First-principles data

Q: What does PBEsol+D3(BJ)+U give for oxygen replacing fluorine (O_F) (site 1 of 3) in F6K3Zn in P-1 (1/18 substitution)?
A: The mean density of states in a window of roughly ±0.4 eV centred on E_F is 1.021 states/eV per atom.

Task: estimate the PBEsol+SOC result for the (100) surface plane of B2CHoRh2 in I4/mmm (d_slab = 3.7 Å) (remark: not the ground state).
Answer: surface energy 2.00 J m⁻²

Q: What does PBEsol+DMFT give for the (101) surface of BaFe2Se4 in I4/m (8.6 Å film) (remark: not the ground state)?
A: The largest screened d-shell local moment in the paramagnetic phase is 1.886 μ_B and the largest instantaneous d-shell magnetic moment is 2.371 μ_B.

Q: What does PBEsol give for neutral hafnium on the aluminum site (Hf_Al) in Al3Hf2Ir in R-3m (24-atom host supercell, chemical potentials taken from the elemental phases)?
A: The defect formation energy is 1.26 eV.